crystal, theory, remark, result
orthorhombic YAlO₃(001)/monoclinic GdTaO₄(001) heterostructure, r²SCAN+rVV10 with HSE06 band edges, 4f levels left out, valence band offset (YAlO₃ relative to GdTaO₄) -0.0752 eV; conduction band offset (YAlO₃ relative to GdTaO₄) 1.68 eV
Pnma BaCO3(101) on I4/mmm Sr2TiO4(001), r²SCAN+rVV10 with HSE06 band edges, -, valence band offset (BaCO₃ relative to Sr₂TiO₄) -1.35 eV; conduction band offset (BaCO₃ relative to Sr₂TiO₄) 1.38 eV
cubic Rb₂O(110)/cubic CsPbF₃(110) heterostructure, r²SCAN+rVV10 with HSE06 band edges, -, valence band offset (Rb₂O relative to CsPbF₃) 1.27 eV; conduction band offset (Rb₂O relative to CsPbF₃) 1.26 eV
P42/nmc Zn3P2(101) on R-3c AlF3(0001), r²SCAN+rVV10 with HSE06 band edges, -, valence band offset (Zn₃P₂ relative to AlF₃) 8.49 eV; conduction band offset (Zn₃P₂ relative to AlF₃) -1.08 eV
"Pnma Ca2GeO4(010) on Pnma Ca2SiO4(010), fit 2", r²SCAN+rVV10 with HSE06 band edges, -, valence band offset (Ca₂GeO₄ relative to Ca₂SiO₄) -0.0908 eV; conduction band offset (Ca₂GeO₄ relative to Ca₂SiO₄) -0.568 eV
Fm-3m CaF2(111) on P-3m1 Mg3Sb2(0001), r²SCAN+rVV10 with HSE06 band edges, -, valence band offset (CaF₂ relative to Mg₃Sb₂) -6.93 eV; conduction band offset (CaF₂ relative to Mg₃Sb₂) 2.05 eV
cubic KBr(110)/cubic IrP₃(110) heterostructure, r²SCAN+rVV10 with HSE06 band edges, -, valence band offset (KBr relative to IrP₃) -4.06 eV; conduction band offset (KBr relative to IrP₃) 0.762 eV
cubic HfO₂(110)/orthorhombic ZrO₂(110) heterostructure, r²SCAN+rVV10 with HSE06 band edges, -, valence band offset (HfO₂ relative to ZrO₂) 0.514 eV; conduction band offset (HfO₂ relative to ZrO₂) 0.445 eV
Ima2 Ca2Al2O5(010) on P-31m SrSb2O6(10-11), r²SCAN+rVV10 with HSE06 band edges, -, valence band offset (Ca₂Al₂O₅ relative to SrSb₂O₆) 2.11 eV; conduction band offset (Ca₂Al₂O₅ relative to SrSb₂O₆) 2.55 eV
cubic SrF₂(111)/tetragonal ZrO₂(101) heterostructure, r²SCAN+rVV10 with HSE06 band edges, -, valence band offset (SrF₂ relative to ZrO₂) -2.36 eV; conduction band offset (SrF₂ relative to ZrO₂) 1.02 eV
hexagonal BeO(101̄0)/cubic MgO(100) heterostructure, r²SCAN+rVV10 with HSE06 band edges, -, valence band offset (BeO relative to MgO) -1.16 eV; conduction band offset (BeO relative to MgO) 1.74 eV
Pm-3m BaZrO3(110) on P213 ZrOS(110), r²SCAN+rVV10 with HSE06 band edges, -, valence band offset (BaZrO₃ relative to ZrOS) -1.42 eV; conduction band offset (BaZrO₃ relative to ZrOS) -0.222 eV